{"compound": "Y3PbGeSi2", "space_group": "P-1", "method": "SOGGA", "remark": "doubtful: it includes the strain energy of another functional's geometry", "formation energy from the elements [eV/atom]": -0.72}
{"compound": "Ta2Zr4Si4C", "space_group": "C2/m", "method": "AM05", "remark": "doubtful: it includes the strain energy of another functional's geometry", "formation energy from the elements [eV/atom]": -0.48}
{"compound": "GaAuCa", "space_group": "C2/m", "method": "PET-MAD-S 1.6 (machine-learned potential)", "formation energy from the elements [eV/atom]": -0.74}
{"compound": "Ti2PtS4Se2", "space_group": "Cm", "method": "MS-PBEl", "remark": "doubtful: it includes the strain energy of another functional's geometry", "formation energy from the elements [eV/atom]": -0.89}
{"compound": "Al2Cu4TiSc", "space_group": "I41/amd", "method": "HSE06 hybrid DFT", "remark": "doubtful: it includes the strain energy of another functional's geometry", "formation energy from the elements [eV/atom]": -0.38}
{"compound": "Ni8PtPd2CoB4", "space_group": "Cm", "method": "r2SCAN meta-GGA", "formation energy from the elements [eV/atom]": -0.20}
{"compound": "Tl3AsSe2S", "space_group": "Cm", "method": "DFT (PBEsol)", "formation energy from the elements [eV/atom]": -0.27}
{"compound": "PdY2Ca", "space_group": "P4/mmm", "method": "DFT-LDA", "remark": "doubtful: it includes the strain energy of another functional's geometry", "formation energy from the elements [eV/atom]": -0.33}
{"compound": "CsTlCu2Ti2Se6", "space_group": "Pm", "method": "DFT (PBEsol)", "formation energy from the elements [eV/atom]": -0.86}
{"compound": "GaCd3Pd8", "space_group": "P1", "method": "optPBE-vdW", "remark": "doubtful: it includes the strain energy of another functional's geometry", "formation energy from the elements [eV/atom]": -0.36}
{"compound": "In2TlRbI2Cl2", "space_group": "P2/m", "method": "mBEEF", "formation energy from the elements [eV/atom]": -1.07}
{"compound": "Ni4Hf3Ge2Si2", "space_group": "Immm", "method": "DFT (PBEsol)", "formation energy from the elements [eV/atom]": -0.85}
{"compound": "Al2Ga4P3Sb3", "space_group": "Cm", "method": "r2SCAN meta-GGA", "formation energy from the elements [eV/atom]": -0.34}
{"compound": "PbGe3STe2Se", "space_group": "Cm", "method": "WC", "formation energy from the elements [eV/atom]": -0.22}
{"compound": "ScTiRu6B", "space_group": "F-43m", "method": "LAK", "remark": "doubtful: it includes the strain energy of another functional's geometry", "formation energy from the elements [eV/atom]": -0.30}
{"compound": "PdPt5Ge2Si", "space_group": "Amm2", "method": "HSE06 hybrid DFT", "remark": "doubtful: it includes the strain energy of another functional's geometry", "formation energy from the elements [eV/atom]": -0.69}
{"compound": "CuAgBaSeS", "space_group": "C2/m", "method": "r²SCAN+SOC", "formation energy from the elements [eV/atom]": -1.04}
{"compound": "InPdPtSc", "space_group": "F-43m", "method": "DFT (PBEsol)", "formation energy from the elements [eV/atom]": -0.92}
{"compound": "Ni4Fe5Mn", "space_group": "Pmmm", "method": "DFT-LDA", "remark": "doubtful: it includes the strain energy of another functional's geometry", "formation energy from the elements [eV/atom]": -0.01}
{"compound": "TaLaN2O", "space_group": "Fmmm", "method": "HSE06 hybrid DFT", "formation energy from the elements [eV/atom]": -2.09}
{"compound": "Au7Pd5Ba", "space_group": "Imm2", "method": "r2SCAN meta-GGA", "formation energy from the elements [eV/atom]": -0.26}
{"compound": "AgIn2Sn2", "space_group": "I4mm", "method": "vdW-DF3-opt2", "remark": "doubtful: it includes the strain energy of another functional's geometry", "formation energy from the elements [eV/atom]": 0.02}
{"compound": "MgSn4Se5", "space_group": "C2/m", "method": "optB88-vdW", "remark": "doubtful: it includes the strain energy of another functional's geometry", "formation energy from the elements [eV/atom]": -0.70}
{"compound": "SnTiScN", "space_group": "P63mc", "method": "r2SCAN meta-GGA", "formation energy from the elements [eV/atom]": -1.28}